First-principles data

Task: estimate the r2SCAN result for substitutional lead at the Σ7 (321)[-111] symmetric tilt grain boundary of fcc Al (one Pb atom per 0.30 nm² of boundary, pulled along its normal at 0 K with the lateral lattice held, 52-site bicrystal 4.9 Å across at its narrowest with boundaries 14 Å apart, strain counted from the clean bicrystal's length) (remark: not fully relaxed).
Answer: centre-to-nearest-nucleus radius of the biggest void at 24% elongation 3.2 Å and largest shear offset between neighbouring atoms at 24% strain 2.5 Å

Q: What does r2SCAN give for O at an interstitial site in the Σ9(114)[1-10] symmetric tilt grain boundary of bcc W (one O atom per 0.21 nm² of boundary, pulled along its normal at 0 K with the lateral lattice held, 34-site bicrystal 4.5 Å across at its narrowest with boundaries 13 Å apart, strain counted from the clean bicrystal's length) (remark: not fully relaxed)?
A: The centre-to-nearest-nucleus radius of the biggest void at 21% elongation is 2.9 Å and the largest shear offset between neighbouring atoms at 21% strain is 2.6 Å.

Task: estimate the r2SCAN result for interstitial O at the (11-21)[1-100] symmetric tilt grain boundary in hcp Ti (one O atom per 0.25 nm² of boundary, pulled along its normal at 0 K with the lateral lattice held, 36-site bicrystal 5.1 Å across at its narrowest with boundaries 13 Å apart, strain counted from the clean bicrystal's length) (remark: a lower structure of the boundary may exist; the cell's two boundaries interact; the boundary hardly binds this guest, so it's unlikely to reach this coverage; not fully relaxed).
Answer: centre-to-nearest-nucleus radius of the biggest void at 33% elongation 3.2 Å and largest shear offset between neighbouring atoms at 33% strain 2.5 Å